Simulation summary

We ran rev-vdW-DF2 on the elementary step Ru(cyclo[CCHCHCHCH])(ads) → Ru(ads) + cyclo[CCHCHCHCH](ads) on the Ru(10-15) surface (remark: this method puts whole depositions too far uphill) and found that its ΔE_rxn (species adsorbed separately) is -0.08 eV.
We ran DFT (r2SCAN) on bulk SiGe (F-43m) in which 3.12% of the silicon sites are occupied by boron (impurity density 7.3×10²⁰ cm⁻³) (ordered alloy, periodic array of neutral dopants, at the undoped r2SCAN lattice, no spin-orbit coupling) (remark: not checked against measurements) and found that its valence band maximum relative to the Fermi level is 0.295 eV and its E_C − E_F is 1.055 eV.
When the reaction Co(EtCp)2* → Co(EtCp)* + (EtCp)* on Si-terminated CoSi2(111) is calculated with optB88-vdW//rev-vdW-DF2 (remark: this method puts whole depositions too far uphill), the ΔE_rxn (species adsorbed separately) is -1.11 eV.
We ran DFT (r2SCAN) on wurtzite AlN doped with 16.7% Sc on the cation sites ((0001) film at -2% biaxial strain, one quasi-random Al40Sc8N48 cell) (remark: the same calculation in r2SCAN+rVV10 missed its lab check) and found that its ε∞ (E ⊥ c) is 4.55 and its high-frequency relative permittivity ε_∞ along c is 4.77.
When Cl substituting for Te at an intrinsic stacking fault (ISF) on (111) in cadmium telluride (F-43m, #216) (charge +1) is calculated with DFT (r2SCAN), the QTAIM charge of Cl in the site adjacent to the fault plane is -0.69 e, the shortest interatomic distance from Cl at the site adjacent to the fault plane (closest site) is 2.914 Å, the net atomic charge of Cl from Bader analysis, far from the fault is -0.69 e and the distance between Cl and its closest neighboring atom, far from the fault is 2.901 Å.
When SiH3(NMe2) adsorbed on Mo(110), with half a layer of O in threefold hollows (2×1) (coverage 0.89 per nm², intact) is calculated with vdW-DF2 (remark: not checked against measurements; at best metastable, as a reacted form is lower in r2SCAN+rVV10), the ΔE_ads (negative means binding) is -0.69 eV.
When a vacant titanium site in titanium disilicide (Cmcm, #63) is calculated with PBEsol + defect scattering theory (remark: not checked against measurements), the Δρ_0,avg/c in the dilute limit is 80.1 μΩ cm per at.%.
We ran r2SCAN + Boltzmann transport with a constant relaxation time on YCoGa5 (P4/mmm, #123) (r2SCAN structure) (remark: this method missed its lab check on Hall coefficients for a constant mean free path; the mean Hall coefficient's sign depends on the scattering that is assumed) and found that its ordinary R_H (B ∥ a, B → 0, 295 K) is 0.556 ×10⁻¹⁰ m³/C, its ordinary weak-field Hall coefficient at 295 K with the field along the c axis (negative for electron-like carriers) is -2.42 ×10⁻¹⁰ m³/C and its direction-averaged initial slope dρ_H/dB of the ordinary Hall resistivity at 295 K (negative if electron-like) is -0.438 ×10⁻¹⁰ m³/C.
We ran DFT (PBEsol) on polar orthorhombic (Pca21) HfO2 with Sr on 3.12% of the cation sites and compensating vacancies on 1.56% of the O sites ((001) film at -1% biaxial strain, one quasi-random Hf31SrO63 cell, single domain, axis 1 the long one and 3 along the polarization as counted from fluorite) (remark: not checked against measurements) and found that its effective d33 of a film clamped by its substrate, along the film normal is -2.74 pm/V.
When dissociative electron capture by gaseous SbH2 to give SbH + H⁻ is calculated with PBE0-D3(BJ)//ωB97X-D3(BJ) (remark: not checked against measurements), the thermochemical reaction threshold ΔE(0 K) is 1.98 eV.
When the dissociation of adsorbed CH2CCHCH into adsorbed CH2CCHC and H on Rh(111) is calculated with optB88-vdW//rev-vdW-DF2 (remark: the same calculation in rev-vdW-DF2 missed its lab check), the E_a from the adsorbed reactant is 0.58 eV.
When an O atom (of a hydroxyl; neighbours Zn at 2.01 Å (which has 4 O), In at 2.17 Å (5 O), Zn at 2.32 Å (5 O); H at 0.990 Å; 0.99 Å from the defect) at interstitial H (charge +1; as a hydroxyl; nearest metals Zn at 2.4 Å, Zn at 2.4 Å, In at 2.5 Å, Zn at 2.8 Å and In at 2.9 Å) in a-In–Ga–Zn–O with cation ratio In:Ga:Zn = 5:1:6 is calculated with HSE06 ΔSCF on r2SCAN geometries (remark: a learned potential made the glass; without the cell's charged background, about 0.2 eV higher per unit of positive charge), the O 1s core-level binding energy shift relative to the O average in the defect-free film is 1.21 eV.
We ran RPBE on substitutional silver in face-centered cubic platinum (remark: the same calculation in PBEsol missed its lab check) and found that its relaxation volume is 1.6 Å³, its dE_f/dε for biaxial strain in the (111) plane, tension positive is -17 meV/% and its ∂E_form/∂ε for [100] uniaxial loading with free lateral relaxation, tensile strain positive is -4 meV/%.
When MoF2Cl⁺ → MoFCl⁺ + F (gas phase) is calculated with ωB97M-V//ωB97X-D3(BJ) (remark: not checked against measurements), the dissociation energy (T = 0 K) is 4.80 eV.
We ran harmonic transition-state theory on RPBE//rev-vdW-DF2 on the reaction Rh(PF3)4* → Rh(PF3)3* + PF3* on Al/Rh-terminated RhAl(110) (remark: the saddle has no imaginary mode on a rigid slab) and found that its log10(k_f/s⁻¹) at 200 °C is 12.7, its log10(k_f/s⁻¹) at 300 °C is 12.5, its log10(k_f/s⁻¹) at 400 °C is 12.4 and its log10 of the site-normalized backward rate constant in s⁻¹ at unit coverages, 300 °C is -7.8.
We ran RPBE//rev-vdW-DF2 on the reaction TaH3(Cp)* → TaH3* + (Cp)* on Si-terminated TaSi2(10-12) (remark: the surface itself rearranges; a much lower path may exist; DFT didn't follow the whole path) and found that its E_a from the adsorbed reactant is 2.68 eV.
When a 5-atom W cluster on α-cristobalite SiO2(101) with 4.9 Si-CH3 per nm² (lowest form found, unreacted with the surface) is calculated with DFT (PBEsol) (remark: the same calculation in r2SCAN+rVV10 missed its lab check; rests on an intact structure that is metastable against reacting with the surface), the −E_form per atom of the adsorbed cluster, relative to isolated adatoms (positive = stable) is 4.85 eV, the binding energy of one atom to the rest of the adsorbed cluster, relative to an isolated adatom (positive if bound) is 6.74 eV and the dissociation energy into adsorbed 3-atom and 2-atom clusters is 7.25 eV.
When tetrakis(dimethylamido)hafnium adsorbed on a full inhibitor layer of butylphosphonic acid (bound by BuPO3H2 + OH* → PC4H10O3* + H2O; 3.3 per nm²) on amorphous HfO2 with 6.7 OH per 100 Å² of surface (1.19 nm² cell) is calculated with transition-state theory on ωB97M-V//r2SCAN+rVV10 (remark: not checked against measurements; one patch of a glass that a learned potential made; with estimated vibrations), the k_B T² d ln k_des/dT for molecular desorption at 250 °C is 0.76 eV, the log10 of the first-order rate constant for molecular desorption in s⁻¹ at 150 °C is 10.0, the log10 of the first-order rate constant for molecular desorption in s⁻¹ at 250 °C is 11.8 and the log10 of the first-order rate constant for molecular desorption in s⁻¹ at 350 °C is 12.9.
We ran HSE06 on r2SCAN+rVV10 geometries on an unsupported 6-cation-layer ZrO2 (011) slab cleaved from the monoclinic P21/c phase (bare) (remark: not checked against measurements) and found that its γ_surf (mean of both faces) is 1.48 J/m2, its relative energy with the bulk monoclinic (P21/c) phase set to zero is 584.4 meV per cation and its size of the vacuum-level shift from one face to the other is 0.00 eV.
When BaNb7O9 (P4/mmm, #123) (r2SCAN structure) is calculated with r2SCAN + spin-orbit coupling + Boltzmann transport with a constant mean free path (remark: the same calculation in r2SCAN missed its lab check; so anisotropic that a polycrystal's value can lie far from the mean), the ordinary R_H (B ∥ a, B → 0, 295 K) is 4.09 ×10⁻¹⁰ m³/C, the ordinary weak-field Hall coefficient at 295 K with the field along the c axis (negative for electron-like carriers) is -5.26 ×10⁻¹⁰ m³/C and the direction-averaged initial slope dρ_H/dB of the ordinary Hall resistivity at 295 K (negative if electron-like) is 0.975 ×10⁻¹⁰ m³/C.
When the etch step *NbCl4 + *Cl → NbCl5(g) (the Nb is an adatom, and takes Cl from the terrace) on Nb(110) with a terrace Cl coverage of 0.8 nm⁻² (1.23 nm² cell) is calculated with r2SCAN+rVV10 (remark: not checked against measurements), the energy of reaction with the products at infinite separation is 7.67 eV.
We ran HSE06 on r2SCAN geometries on an In atom (bonded to 6 O; 3.50 Å from the defect) at interstitial H (charge -1; as a hydroxyl; nearest metals Zn at 2.4 Å, Zn at 2.4 Å, Zn at 2.5 Å, Ga at 2.8 Å and In at 3.0 Å) in a-In–Ga–Zn–O with cation ratio In:Ga:Zn = 1:1:2 (remark: such values missed their lab check, which had only other elements; a learned potential made the glass; it may ionize in a larger cell; metals trap two of the electrons, and in HSE06 such forms are almost never as stable as charge +1) and found that its ¹¹⁵In quadrupolar coupling constant C_Q is 265 MHz.
We ran transition-state theory on r2SCAN+rVV10 on the ligand transfer F* + Hacac → acac* + HF, which hands acac to a top Al atom (originally bonded to 4 F and 2 O) on amorphous AlOF (1.39 nm² cell) (remark: this method missed its lab check on barriers; a higher saddle may lie on the way; a lower path may exist; one site of one small amorphous model; the barrier may be largely the molecule's release from another site; the starting site has a lower form) and found that its base-10 logarithm of the forward rate constant in s⁻¹ at 150 °C, with the adsorbed state as the initial state is -10.9, its base-10 logarithm of the forward rate constant in s⁻¹ at 250 °C, with the adsorbed state as the initial state is -6.4 and its base-10 logarithm of the forward rate constant in s⁻¹ at 350 °C, with the adsorbed state as the initial state is -3.3.
When the reaction Si4H10(g) → Si2H5* + Si2H5* (dissociative adsorption; the two halves go to facing atoms of two dimer rows) at whichever two nearby dimer atoms give the lowest path (bare Si and bare Si) on clean Si(001)-2×1 (2.36 nm² cell) is calculated with HSE06-D3(BJ)//r2SCAN+rVV10 (remark: not checked against measurements), the adsorption energy before reaction (negative if bound) is -1.29 eV and the energy of reaction from isolated reactants to product, at the best site identified is -3.26 eV.